Calculated properties

With transition-state theory on HSE06-D3(BJ)//r2SCAN+rVV10, we obtain for the reaction aniline → C6H6N(CH3)* + H* (in which the surface's O-C bond parts, with what it took from the surface in brackets) on α-cristobalite SiO2(101) with 4.9 OCH3 per nm² (1.63 nm² cell, gas at 10 Pa) (remark: r2SCAN+rVV10 missed its lab check on sticking probabilities; a product has no bond to the surface, and might desorb; with estimated vibrations) a base-10 logarithm of the per-site net rate in s⁻¹ at 150 °C, assuming no competing reactions of -31.2, a base-10 logarithm of the per-site net rate in s⁻¹ at 250 °C, assuming no competing reactions of -25.7, a base-10 logarithm of the per-site net rate in s⁻¹ at 350 °C, assuming no competing reactions of -21.9 and a base-10 logarithm of the per-site net rate in s⁻¹ at 450 °C, assuming no competing reactions of -19.2.

Calculations on the reaction MoO2Cl2 → MoOCl2* + O* at a full inhibitor layer of 3-hexyne (bound by hexyne → C6H9* + ½ H2; 3.2 per nm²) on clean Ru(0001) (at a gas pressure of 10 Pa, in a 1.57 nm² simulation cell) with transition-state theory on rev-vdW-DF2//r2SCAN+rVV10 (remark: not checked against measurements; from a constrained structure, not a true saddle; the inhibitors move aside, over an unknown barrier; the product can fall back, so it assumes a further step that takes 1 s; the top may be a constrained point on the way into the layer; with estimated vibrations) yield a base-10 logarithm of the per-site net rate in s⁻¹ at 250 °C, assuming no competing reactions of -9.6, a base-10 logarithm of the per-site net rate in s⁻¹ at 400 °C, assuming no competing reactions of -10.5 and a base-10 logarithm of the per-site net rate in s⁻¹ at 550 °C, assuming no competing reactions of -11.0.